formula	space group	system	functional	remark	result
tetragonal Ca$_{2}$InPd$_{4}$Sb$_{3}$	P-4m2, #115	neutral indium on the antimony site (In$_{Sb}$) (4-fold site), 30-site supercell, all Δμ = 0 relative to the elemental phases	r2SCAN+SOC	doubtful: it includes the strain energy of another functional's geometry	formation energy E$_{f}$ -0.06 eV
Ti5TaCo4	P4/mmm	-	DFT (PBEsol)	-	atomic volume 13.5 Å^3/atom
tetragonal As$_{2}$CaY$_{2}$ (1 0 0) surface	P4/mbm, #127	11.6 Å thick film	r2SCAN meta-GGA	-	surface energy 1.40 J/m2
orthorhombic AgCuIn$_{4}$	Fmmm, #69	neutral silver self-interstitial (Ag$_{i}$), 24-site supercell, all Δμ = 0 relative to the elemental phases	r2SCAN meta-GGA	-	formation energy E$_{f}$ 0.41 eV
monoclinic Ag$_{2}$CrGaO$_{4}$	C2/m, #12	neutral oxygen vacancy (V$_{O}$) (next to 1 Ag and 3 Ga), supercell of 32 atoms	r2SCAN meta-GGA	-	average outward displacement of the defect's nearest neighbors -0.129 Å; greatest distance moved by any host atom 0.529 Å
Y2MnGa3	P63/mmc	-	PET-OMat-S (machine-learned potential)	-	ΔE$_{f}$ -0.50 eV atom⁻¹
rhombohedral AgF$_{2}$H	R-3m, #166	neutral silver vacancy (V$_{Ag}$), supercell of 32 atoms	r2SCAN meta-GGA	doubtful: the moment doesn't fit the electron count, so bands are partly filled on this k-mesh	computed widest DOS gap near the Fermi level E$_{F}$ 2.046 eV; computed ε(lowest unoccupied) − ε(highest occupied) 0.000 eV
hexagonal Al$_{3}$IrTa$_{2}$	P6$_{3}$/mmc, #194	neutral iridium vacancy (V$_{Ir}$), supercell of 36 atoms	r2SCAN meta-GGA	-	average outward displacement of the defect's nearest neighbors -0.121 Å; greatest distance moved by any host atom 0.147 Å
orthorhombic ordered Ga$_{0.6}$Al$_{0.4}$P$_{0.8}$Sb$_{0.2}$ (0 1 0) surface	Imm2, #44	5.9 Å thick film	HSE06 hybrid DFT	-	computed band-gap energy 0.00 eV
tetragonal GaMgPt$_{2}$	I4/mmm, #139	neutral gallium vacancy (V$_{Ga}$), supercell of 32 atoms	r2SCAN meta-GGA	-	average outward displacement of the defect's nearest neighbors -0.026 Å; greatest distance moved by any host atom 0.238 Å
tetragonal AsNpS	P4/nmm, #129	-	HSE06 hybrid DFT	-	net spin moment 1.28 μ_B/atom
monoclinic Ni$_{2}$PdSn$_{4}$	C2/m, #12	-	HSE06 hybrid DFT	-	computed band-gap energy 0.00 eV
ordered PtS$_{0.75}$Se$_{1.25}$	-	substitutional bismuth impurity at the platinum site (Bi$_{Pt}$) (site 4 of 4) in a sheet, doped with 12.5% bismuth	r2SCAN meta-GGA	doubtful	net magnetic moment of the simulation cell (spin only) 1 μB
FeGe$_{2}$NaO$_{6}$ pyroxene (0 0 1) surface	-	10.5 Å thick film	DFT (PBEsol)	not the ground state	surface energy 1.04 J/m2
tetragonal FeGeNi$_{6}$	P4/mmm, #123	-	r2SCAN meta-GGA	-	DOS within ~0.4 eV of E$_{F}$ 0.574 states/eV per atom; spin polarisation in the vicinity of the Fermi level -46.53 %; highest spin moment of any atom 3.265 μB
ZrSSe	Pmn21	sheet, 3 layers	TASK	-	computed direct gap E$_{g}$,dir 1.520 eV
trigonal CHf$_{2}$N$_{4}$	P-3m1, #164	-	HSE06 hybrid DFT	-	atomic volume 12.3 Å^3/atom
Fe2Ni5	C2/c	-	r2SCAN+rVV10	-	net spin moment 1.37 μ_B/atom
monoclinic AlGa$_{4}$In (1 0 0) surface	C2/m, #12	6.8 Å thick film	DFT (PBEsol)	-	mean NN distance 2.718 Å; film thickness measured between the outermost atomic centers 5.395 Å; shortest interatomic distance 2.638 Å
tetragonal As$_{2}$KORbSc$_{2}$	I4mm, #107	-	DFT (PBEsol)	-	arithmetic mean of the Voigt and Reuss shear moduli 25.73 GPa; VRH-averaged elastic modulus E 62.24 GPa; single-crystal elastic constant C11 114.2 GPa; single-crystal elastic constant C12 47.50 GPa; single-crystal elastic constant C13 11.33 GPa; single-crystal elastic constant C33 31.48 GPa
La2Ir2Al3	C2/m	-	DFT (PBEsol)	-	K$_{0}$ 106 GPa
orthorhombic CrRu$_{2}$ (0 1 0) surface	Pnma, #62	6.0 Å thick film	DFT (PBEsol)	-	mean NN distance 2.416 Å; film thickness measured between the outermost atomic centers 4.020 Å; shortest interatomic distance 2.339 Å
cubic CaCuLaPd	F-43m, #216	-	HISS	-	DOS within ~0.4 eV of E$_{F}$ 0.533 states/eV per atom
Al5AsSb4	Imm2	(100) surface, 6.4 Å film	MACE-MPA-0 (machine-learned potential)	-	surface energy 0.49 J/m2